Calculated properties

Compound	Symmetry	Theory	Calculated SOC-corrected minimum direct gap [eV]	experimental value
CuHg₂GaS₄	I4̄, No. 82	r2SCAN	0.14	-
Ba₅Bi₂O₉(O₂)	C2, No. 5	r2SCAN	1.65	-
BaYAgTe₃	Cmcm, No. 63	r2SCAN+rVV10	1.14	-
Nb₃TeI₄Cl₃	P3m1, No. 156	r2SCAN+rVV10	0.92	-
chalcopyrite AgGaTe₂	-	r2SCAN+rVV10	0.60	band gap = 1.32 eV (chalcopyrite, 300 K)
perovskite BaHfS₃	-	r2SCAN	1.47	-
NaTl₂PaBr₈	P2/m, No. 10	r2SCAN+rVV10	0.91	-
PbAc₂Br₈	C2/m, No. 12	r2SCAN+rVV10	2.94	-
BaLa2Te4	Pnma	r2SCAN+rVV10	0.98	-
In3AsTe3	Cm	r2SCAN+rVV10	0.06	-
BiGaF₆	R3̄, No. 148	r2SCAN	4.98	-
Ba₂BiInO₆	Fm3̄m, No. 225	r2SCAN	0.11	-
Bi₃SbTe₆	R3̄m, No. 166	r2SCAN+rVV10	0.27	-
γ-WO₃	-	r2SCAN	1.96	smallest direct gap = 3.5 eV (direct optical gap, photoelectrochemical)
SrZnAsI	R3̄m, No. 166	r2SCAN+rVV10	0.66	-
α-Bi2O2(SeO3)	Aem2	r2SCAN+rVV10	3.03	-
TaVO₅	P4/n, No. 85	r2SCAN	2.40	-
Hf₃GeO₈	I4̄2m, No. 121	r2SCAN	5.30	-
Mg₃TeO₆	R3̄, No. 148	r2SCAN	4.25	-